Formula	Method	Remark	Migration barrier of the pair of substitutional Ge and a vacancy on Rh sites (along [1-10]) [eV]	Migration barrier of the pair of substitutional Ge and a vacancy on Rh sites (along [33-2]) [eV]	Migration barrier of the Ge interstitial or interstitialcy (along [1-10]) [eV]	Migration barrier of the Ge interstitial or interstitialcy (along [33-2]) [eV]
Ge diffusion along the Σ11 (113)[1-10] symmetric tilt grain boundary in fcc Rh	RPBE	the same calculation in r2SCAN missed its lab check	1.00	1.48	1.84	1.84